Computed values

amorphous gallium-zinc oxide (1:5 Ga:Zn), O atom (bonded to 1 Ga and 3 Zn; 2.78 Å from the defect) (the higher in coupling of 2 such) at an O vacancy holding one H (charge -1; as H on metal; the missing O was bonded to 2 Ga and 1 Zn; nearest metals Ga at 1.6 Å, Zn at 2.0 Å, Ga at 2.9 Å, Zn at 3.0 Å and Zn at 3.3 Å) by HSE06 on r2SCAN geometries (remark: such values missed their lab check; a learned potential made the glass; metals trap two of the electrons, and in HSE06 such forms are almost never as stable as charge +1) → quadrupole coupling C_Q of ¹⁷O 2.98 MHz
amorphous indium-gallium oxide (3:1 In:Ga), O atom (bonded to 2 In and 1 Ga; to 2 In and 2 Ga without the defect; 2.48 Å from the defect) at an O vacancy with one H 3.7 Å away (charge -1; as H on metal; the missing O was bonded to 2 In and 1 Ga; the metals nearest to the vacant site are In at 2.0 Å, In at 2.0 Å, In at 3.4 Å, In at 3.4 Å and In at 3.5 Å) by LAK on r2SCAN geometries (remark: such values missed their lab check; a learned potential made the glass; metals trap two of the electrons, and in HSE06 such forms are almost never as stable as charge +1) → quadrupole coupling C_Q of ¹⁷O 4.14 MHz
amorphous In-Ga-Zn oxide (In:Ga:Zn = 10:1:1), O atom (neighbours In at 2.07 Å (which has 4 O), In at 2.14 Å (5 O), In at 2.17 Å (5 O); 2.42 Å from the defect) at an O vacancy (charge 0; the missing O was bonded to 4 In; nearest metals In at 1.8 Å, In at 2.0 Å, In at 2.4 Å, In at 2.7 Å and In at 3.9 Å) by LAK on r2SCAN geometries (remark: such values missed their lab check; a learned potential made the glass) → quadrupole coupling C_Q of ¹⁷O 5.55 MHz, field-gradient asymmetry η 0.61
amorphous In-Ga oxide (In:Ga = 2:1), O atom (neighbours Ga at 2.00 Å (which has 4 O), Ga at 2.01 Å (6 O), In at 2.18 Å (5 O), In at 2.22 Å (5 O); 2.34 Å from the defect) at interstitial H (charge -1; as H on metal; nearest metals Ga at 1.8 Å, In at 1.9 Å, Ga at 2.5 Å, Ga at 2.9 Å and Ga at 3.1 Å) by LAK on r2SCAN geometries (remark: such values missed their lab check; a learned potential made the glass; usually not the lowest form at this charge) → quadrupole coupling C_Q of ¹⁷O 1.89 MHz, field-gradient asymmetry η 0.48
amorphous indium-gallium oxide (1:2 In:Ga), O atom (bonded to 2 In and 1 Ga at 2.00 to 2.10 Å), melt-quench model no. 6, without defects by r2SCAN with semicore states (remark: such values missed their lab check; a learned potential made the glass) → quadrupole coupling C_Q of ¹⁷O -3.69 MHz
a-InGaZnO4 cooled at a rate of 3 × 10¹² K/s, O atom (bonded to 2 In and 2 Ga; 3.13 Å from the defect) at an O vacancy holding one H (charge -1; as H on metal; the missing O was bonded to 1 In, 1 Ga and 1 Zn; nearest metals Zn at 1.7 Å, In at 2.0 Å, Ga at 2.6 Å, Ga at 3.4 Å and Ga at 3.6 Å) by r²SCAN (remark: such values missed their lab check; a learned potential made the glass; metals trap two of the electrons, and in HSE06 such forms are almost never as stable as charge +1) → quadrupole coupling C_Q of ¹⁷O 3.02 MHz, field-gradient asymmetry η 0.45
amorphous In-Ga-Zn oxide (In:Ga:Zn = 3:1:1), O atom (bonded to 2 In, 1 Ga and 1 Zn; to 2 In and 1 Ga without the defect; 3.63 Å from the defect) at interstitial H (charge -1; as a hydroxyl; nearest metals Zn at 2.4 Å, Zn at 2.7 Å, In at 2.7 Å, In at 2.9 Å and In at 2.9 Å) by r²SCAN (remark: such values missed their lab check; a learned potential made the glass; metals trap two of the electrons, and in HSE06 such forms are almost never as stable as charge +1; includes a lasting rearrangement of the glass) → quadrupole coupling C_Q of ¹⁷O 1.92 MHz, field-gradient asymmetry η 0.59
a-In–Ga–Zn–O with cation ratio In:Ga:Zn = 1:1:4, O atom (bonded to 2 Ga and 2 Zn; 3.11 Å from the defect) at interstitial H (charge -1; as H on metal; nearest metals Zn at 1.6 Å, Ga at 2.2 Å, Ga at 2.6 Å, Ga at 3.0 Å and Zn at 3.1 Å) by LAK on r2SCAN geometries (remark: such values missed their lab check; a learned potential made the glass; usually not the lowest form at this charge; includes a lasting rearrangement of the glass) → quadrupole coupling C_Q of ¹⁷O -4.83 MHz
amorphous indium-zinc oxide (5:1 In:Zn), O atom (bonded to 3 In and 1 Zn; 3.43 Å from the defect) at an O vacancy holding two H (charge 0; as two H on metals; the missing O was bonded to 3 In; nearest metals In at 1.8 Å, In at 2.2 Å, In at 2.3 Å, In at 3.1 Å and In at 3.3 Å) by LAK on r2SCAN geometries (remark: such values missed their lab check; a learned potential made the glass; includes a lasting rearrangement of the glass) → quadrupole coupling C_Q of ¹⁷O -1.15 MHz
amorphous indium-zinc oxide (2:1 In:Zn), O atom (bonded to 2 In and 2 Zn; 3.91 Å from the defect) at interstitial H (charge -1; as a hydroxyl; nearest metals In at 2.2 Å, In at 2.5 Å, Zn at 2.5 Å, In at 2.9 Å and Zn at 3.2 Å) by LAK on r2SCAN geometries (remark: such values missed their lab check; a learned potential made the glass; it may ionize in a larger cell; metals trap two of the electrons, and in HSE06 such forms are almost never as stable as charge +1) → quadrupole coupling C_Q of ¹⁷O -1.18 MHz
amorphous indium-zinc oxide (1:5 In:Zn), O atom (bonded to 1 In and 2 Zn; to 1 In and 3 Zn without the defect; 2.85 Å from the defect) at an O vacancy holding one H (charge -1; as H on metal; the missing O was bonded to 1 In and 3 Zn; nearest metals Zn at 1.6 Å, Zn at 1.9 Å, In at 2.1 Å, Zn at 2.5 Å and Zn at 3.1 Å) by r²SCAN (remark: such values missed their lab check; a learned potential made the glass; it may ionize in a larger cell; metals trap two of the electrons, and in HSE06 such forms are almost never as stable as charge +1) → quadrupole coupling C_Q of ¹⁷O 4.38 MHz, field-gradient asymmetry η 0.41
amorphous gallium-zinc oxide (2:1 Ga:Zn), O atom (bonded to 2 Ga and 1 Zn; 3.24 Å from the defect) at an O vacancy (charge 0; the missing O was bonded to 2 Ga and 2 Zn; nearest metals Zn at 1.6 Å, Zn at 1.6 Å, Ga at 1.9 Å, Ga at 2.5 Å and Ga at 3.5 Å) by r²SCAN (remark: such values missed their lab check; a learned potential made the glass) → quadrupole coupling C_Q of ¹⁷O 5.22 MHz, field-gradient asymmetry η 0.67
amorphous In2O3, O atom (bonded to 4 In; 2.69 Å from the defect) at an O vacancy (charge +2; the missing O was bonded to 3 In; nearest metals In at 2.2 Å, In at 2.3 Å, In at 2.4 Å, In at 3.1 Å and In at 3.2 Å) by r²SCAN (remark: such values missed their lab check; a learned potential made the glass) → quadrupole coupling C_Q of ¹⁷O -2.20 MHz, field-gradient asymmetry η 0.33
amorphous In-Ga-Zn oxide (In:Ga:Zn = 2:1:3), O atom (bonded to 4 Zn; 3.54 Å from the defect) at an O vacancy holding two H (charge +2; as one H on metal and a hydroxyl; the missing O was bonded to 3 In and 1 Zn; nearest metals In at 2.1 Å, In at 2.1 Å, Zn at 2.5 Å, In at 2.6 Å and Zn at 3.2 Å) by HSE06 on r2SCAN geometries (remark: such values missed their lab check; a learned potential made the glass; the sign means little, as η is near 1) → quadrupole coupling C_Q of ¹⁷O -1.68 MHz
amorphous indium-zinc oxide (1:3 In:Zn), O atom (bonded to 1 In and 3 Zn; 3.75 Å from the defect) at interstitial H (charge +1; as a hydroxyl; nearest metals Zn at 2.4 Å, Zn at 2.4 Å, Zn at 2.6 Å, Zn at 2.6 Å and In at 2.6 Å) by r²SCAN (remark: such values missed their lab check; a learned potential made the glass) → quadrupole coupling C_Q of ¹⁷O 1.64 MHz, field-gradient asymmetry η 0.47
a-In–Ga–Zn–O with cation ratio In:Ga:Zn = 3:2:1, O atom (bonded to 2 In and 2 Zn; 3.96 Å from the defect) at interstitial H (charge -1; as a hydroxyl; nearest metals Ga at 2.4 Å, Ga at 2.5 Å, In at 2.6 Å, In at 2.9 Å and Ga at 3.3 Å) by LAK on r2SCAN geometries (remark: such values missed their lab check; a learned potential made the glass; metals trap two of the electrons, and in HSE06 such forms are almost never as stable as charge +1; the sign means little, as η is near 1) → quadrupole coupling C_Q of ¹⁷O 2.14 MHz
amorphous indium-zinc oxide (1:2 In:Zn), O atom (bonded to 4 Zn; 3.79 Å from the defect) at interstitial H (charge -1; as a hydroxyl; nearest metals Zn at 2.5 Å, Zn at 2.6 Å, Zn at 2.6 Å, In at 2.7 Å and In at 2.7 Å) by HSE06 on r2SCAN geometries (remark: such values missed their lab check; a learned potential made the glass; it may ionize in a larger cell; metals trap two of the electrons, and in HSE06 such forms are almost never as stable as charge +1; includes a lasting rearrangement of the glass; the sign means little, as η is near 1) → quadrupole coupling C_Q of ¹⁷O 2.66 MHz
amorphous In-Ga-Zn oxide (In:Ga:Zn = 2:3:1), O atom (bonded to 2 In and 1 Ga; 2.75 Å from the defect) at an O vacancy with one H 2.9 Å away (charge -1; as H on metal; the missing O was bonded to 2 In and 2 Ga; the metals nearest to the vacant site are Zn at 0.9 Å, In at 2.2 Å, In at 2.4 Å, Ga at 2.6 Å and Zn at 3.4 Å) by HSE06 on r2SCAN geometries (remark: such values missed their lab check; a learned potential made the glass; metals trap two of the electrons, and in HSE06 such forms are almost never as stable as charge +1) → quadrupole coupling C_Q of ¹⁷O 4.68 MHz
amorphous gallium-zinc oxide (5:1 Ga:Zn), O atom (bonded to 2 Ga and 1 Zn at 1.81 to 2.27 Å), melt-quench model no. 7, without defects by LAK on r2SCAN geometries (remark: such values missed their lab check; a learned potential made the glass; the sign means little, as η is near 1) → quadrupole coupling C_Q of ¹⁷O -4.40 MHz
a-In–Ga–Zn–O with cation ratio In:Ga:Zn = 4:1:1, O atom (bonded to 1 In, 1 Ga and 1 Zn; 3.17 Å from the defect) at an O vacancy holding one H (charge +1; as H on metal; the missing O was bonded to 2 In, 1 Ga and 1 Zn; nearest metals Ga at 1.6 Å, Zn at 2.1 Å, In at 2.4 Å, In at 2.5 Å and Ga at 3.2 Å) by HSE06 on r2SCAN geometries (remark: such values missed their lab check; a learned potential made the glass) → quadrupole coupling C_Q of ¹⁷O 5.40 MHz
amorphous indium-zinc oxide (1:1 In:Zn), O atom (bonded to 1 In and 2 Zn; 2.87 Å from the defect) at interstitial H (charge +1; as a hydroxyl; nearest metals In at 2.4 Å, Zn at 2.4 Å, In at 2.7 Å, Zn at 2.7 Å and In at 2.7 Å) by r²SCAN (remark: such values missed their lab check; a learned potential made the glass; the sign means little, as η is near 1) → quadrupole coupling C_Q of ¹⁷O 3.80 MHz, field-gradient asymmetry η 0.98
amorphous gallium-zinc oxide (1:2 Ga:Zn), O atom (bonded to 4 Zn; 2.91 Å from the defect) at an O vacancy holding two H (charge 0; as two H on metals; the missing O was bonded to 4 Zn; nearest metals Zn at 1.6 Å, Zn at 1.8 Å, Zn at 2.3 Å, Zn at 2.6 Å and Zn at 3.4 Å) by LAK on r2SCAN geometries (remark: such values missed their lab check; a learned potential made the glass) → quadrupole coupling C_Q of ¹⁷O 1.66 MHz
a-In–Ga–Zn–O with cation ratio In:Ga:Zn = 4:2:3, O atom (neighbours Ga at 1.79 Å (which has 4 O), Zn at 1.90 Å (4 O), Zn at 1.90 Å (4 O); 3.62 Å from the defect) at an O vacancy holding one H (charge -1; as H on metal; the missing O was bonded to 1 In, 1 Ga and 1 Zn; nearest metals Ga at 1.8 Å, Zn at 2.5 Å, In at 2.6 Å, Zn at 3.0 Å and In at 3.5 Å) by HSE06 on r2SCAN geometries (remark: such values missed their lab check; a learned potential made the glass; it may ionize in a larger cell; metals trap two of the electrons, and in HSE06 such forms are almost never as stable as charge +1) → quadrupole coupling C_Q of ¹⁷O 4.28 MHz, field-gradient asymmetry η 0.44
amorphous In-Ga oxide (In:Ga = 1:1), O atom (bonded to 3 In; 3.12 Å from the defect) at an O vacancy with one H 3.7 Å away (charge -1; as H on metal; the missing O was bonded to 1 In and 2 Ga; the metals nearest to the vacant site are In at 1.5 Å, In at 2.0 Å, In at 2.4 Å, In at 3.3 Å and Ga at 3.3 Å) by HSE06 on r2SCAN geometries (remark: such values missed their lab check; a learned potential made the glass; it may ionize in a larger cell; metals trap two of the electrons, and in HSE06 such forms are almost never as stable as charge +1) → quadrupole coupling C_Q of ¹⁷O 6.25 MHz
amorphous indium-gallium oxide (1:5 In:Ga), O atom (bonded to 1 In and 2 Ga at 1.84 to 2.07 Å), melt-quench model no. 7, without defects by LAK on r2SCAN geometries (remark: such values missed their lab check; a learned potential made the glass) → quadrupole coupling C_Q of ¹⁷O 4.32 MHz
a-In–Ga–Zn–O with cation ratio In:Ga:Zn = 1:3:6, O atom (bonded to 1 In, 1 Ga and 2 Zn; 2.71 Å from the defect) at interstitial H (charge -1; as H on metal; nearest metals Zn at 1.7 Å, Ga at 1.9 Å, Ga at 2.8 Å, In at 2.8 Å and Zn at 2.9 Å) by LAK on r2SCAN geometries (remark: such values missed their lab check; a learned potential made the glass; usually not the lowest form at this charge; the sign means little, as η is near 1) → quadrupole coupling C_Q of ¹⁷O -2.34 MHz
amorphous Ga2O3, O atom (bonded to 3 Ga; 3.01 Å from the defect) (the lower in coupling of 2 such) at an O vacancy holding one H (charge -1; as H on metal; the missing O was bonded to 3 Ga; nearest metals Ga at 1.7 Å, Ga at 1.7 Å, Ga at 2.0 Å, Ga at 3.3 Å and Ga at 3.3 Å) by r²SCAN (remark: such values missed their lab check; a learned potential made the glass; metals trap two of the electrons) → quadrupole coupling C_Q of ¹⁷O 5.74 MHz, field-gradient asymmetry η 0.26
amorphous In-Ga-Zn oxide (In:Ga:Zn = 5:1:3), O atom (neighbours Ga at 1.88 Å (which has 5 O), Zn at 1.94 Å (5 O), Zn at 2.03 Å (4 O), In at 2.31 Å (6 O); 2.54 Å from the defect) at interstitial H (charge -1; as H on metal; nearest metals Zn at 1.7 Å, Zn at 1.9 Å, In at 2.3 Å, Ga at 2.4 Å and Zn at 3.1 Å) by HSE06 on r2SCAN geometries (remark: such values missed their lab check; a learned potential made the glass; usually not the lowest form at this charge) → quadrupole coupling C_Q of ¹⁷O 1.62 MHz, field-gradient asymmetry η 0.59
a-In–Ga–Zn–O with cation ratio In:Ga:Zn = 2:1:2, O atom (bonded to 1 In, 1 Ga and 2 Zn at 1.88 to 2.22 Å), melt-quench model no. 6, without defects by r2SCAN with semicore states (remark: such values missed their lab check; a learned potential made the glass) → quadrupole coupling C_Q of ¹⁷O -1.00 MHz
amorphous In-Ga-Zn oxide (In:Ga:Zn = 2:1:1), O atom (bonded to 3 In and 1 Zn; 2.33 Å from the defect) at an O vacancy (charge +2; the missing O was bonded to 3 In and 1 Ga; nearest metals In at 2.2 Å, In at 2.3 Å, Ga at 2.4 Å, In at 2.5 Å and In at 3.3 Å) by HSE06 on r2SCAN geometries (remark: such values missed their lab check; a learned potential made the glass) → quadrupole coupling C_Q of ¹⁷O -3.30 MHz
amorphous In-Ga-Zn oxide (In:Ga:Zn = 1:1:2), O atom (bonded to 1 Ga and 3 Zn; 3.69 Å from the defect) at an O vacancy holding two H (charge 0; as two H on metals; the missing O was bonded to 1 Ga and 2 Zn; nearest metals Ga at 1.9 Å, Zn at 1.9 Å, Zn at 2.1 Å, Zn at 3.1 Å and Ga at 3.3 Å) by r²SCAN (remark: such values missed their lab check; a learned potential made the glass) → quadrupole coupling C_Q of ¹⁷O 1.89 MHz, field-gradient asymmetry η 0.71
amorphous In-Ga-Zn oxide (In:Ga:Zn = 1:3:2), O atom (bonded to 1 In, 1 Ga and 2 Zn; 3.64 Å from the defect) at an O vacancy holding two H (charge +2; as one H on metal and a hydroxyl; the missing O was bonded to 2 Ga and 2 Zn; nearest metals Zn at 1.5 Å, Ga at 1.9 Å, Zn at 2.2 Å, Ga at 2.3 Å and Ga at 3.3 Å) by r²SCAN (remark: such values missed their lab check; a learned potential made the glass) → quadrupole coupling C_Q of ¹⁷O 3.60 MHz, field-gradient asymmetry η 0.37